DFT results

At the PBE+D3(BJ) level, ordered In₀.₅Ga₀.₅S (R3m) shows an electron effective mass of 0.16 m_e.
At the DFT (PBEsol) level, SnGe₂SiO₈ (P3m1) shows an electron effective mass of 0.40 m_e.
According to LDA+SOC, SnZnS2 (Cm) has an electron effective mass of 0.25 m_e.
According to rev-vdW-DF2, CrMoO₆ (P2₁/m) ((001) biaxial strain, ε = -0.75%) has an electron effective mass of 1.47 m_e.
At the r2SCAN meta-GGA level, NaLaSn2O6 (P4/mmm) shows an electron effective mass of 0.25 m_e.
At the optB86b-vdW level, a two-dimensional (2D) nanosheet of ScSbSe₃ shows an electron effective mass of 0.20 m_e.
At the r²SCAN+rVV10 level, Mg₄Ga₂O₇ (P6₃/mmc) (at 16 GPa) shows an electron effective mass of 0.36 m_e.
At the DFT-LDA level, ScBi₃O₆ (R3) shows an electron effective mass of 0.86 m_e.
According to DFT (PBE), Sc₂AlN₃ (C2/m) (-4.5% uniaxial deformation along [100], cell otherwise fixed) (remark: doubtful: the gap is so narrow that the bands may be inverted) has an electron effective mass of 0.25 m_e.
According to DFT (PBE), Zn5Se2Te3 (Cm) has an electron effective mass of 0.08 m_e.
At the TASK level, RuFeTe₄ (P2/m) shows an electron effective mass of 1.22 m_e.
At the GFN1-xTB (tight binding) level, 6H-SiC (P63mc) (+2.4% biaxial strain in the (11-20) plane, other dimensions held) shows an electron effective mass of 0.60 m_e. In the lab, unstrained SiC (6H, P63mc) shows an electron mass of 0.69 m_e.
At the DFT-LDA level, ordered Zr₀.₅Hf₀.₅O₂ (P2₁) shows an electron effective mass of 1.29 m_e.
At the r2SCAN meta-GGA level, Cu₄In₃GaO₈ (P2/m) shows an electron effective mass of 0.49 m_e.
At the r2SCAN meta-GGA level, a two-dimensional (2D) nanosheet of GaSe shows an electron effective mass of 0.17 m_e.
At the DFT (PBEsol) level, GeSi5 (Pm) (+2.4% shear strain between [010] and [001]) (remark: doubtful: the gap is so narrow that the bands may be inverted) shows an electron effective mass of 0.33 m_e.
According to DFT (PBEsol), Ba₂SnTiO₆ (P4/mmm) ((110) plane strained biaxially by +1%, remaining dimensions unchanged) (remark: doubtful) has an electron effective mass of 0.67 m_e.
According to DFT (PBE), ZrTiO4 (P-4m2) (at 2.5 GPa) (remark: doubtful) has an electron effective mass of 1.03 m_e.
At the WC level, BiSbO₄ (Cmmm) shows an electron effective mass of 0.37 m_e.
At the PBEsol+D3(BJ) level, ordered Sr₀.₅Ca₀.₅H₂ (Pmn2₁) shows an electron effective mass of 0.89 m_e.
According to r2SCAN meta-GGA, ordered Na₁.₅Li₁.₅Bi (P3m1) has an electron effective mass of 0.08 m_e.
According to DFT-LDA, Cs₂Pb₂Cl₅Br (Cmmm) has an electron effective mass of 0.27 m_e.
According to PW91, Na₂TaNbO₆ (C2/c) (remark: doubtful) has an electron effective mass of 2.68 m_e.
According to DFT (PBE), ordered In₁.₅Ga₀.₅O₃ (R3) (strained +3% in shear between [11-20] and [0001]) (remark: doubtful: the differences between the cells may be largely numerical noise or rounding) has an electron effective mass of 0.15 m_e.
At the BLYP+U level, Ce₂ZrO₆ (P-3m1) (remark: doubtful) shows an electron effective mass of 4.48 m_e.
At the DFT (PBEsol) level, ScSi₂NbO₈ (I-4m2) shows an electron effective mass of 1.88 m_e.
At the DFT (PBEsol) level, CdSiCS (P3m1) ([0001] axis strained uniaxially by -1.5%) shows an electron effective mass of 0.32 m_e.
According to PBE+D3(BJ), InSbCl₃I₃ (P3) (remark: doubtful) has an electron effective mass of 0.71 m_e.
At the vdW-DF-C09 level, ZrPtS4 (P2/m) (+3% uniaxial strain along [010]) shows an electron effective mass of 0.45 m_e.
At the r²SCAN+D3(BJ) level, trigonal Se (P3121) (+3% biaxial strain in the (0001) plane) shows an electron effective mass of 0.28 m_e.
According to r2SCAN meta-GGA, KCaCO₃F (P-6m2) ((0001) plane strained biaxially by +2%, remaining dimensions unchanged) has an electron effective mass of 0.61 m_e.
At the DFT (PBE) level, PbHg₃Se₂Te₂ (Pm) (remark: doubtful: the gap is so narrow that the bands may be inverted) shows an electron effective mass of 0.13 m_e.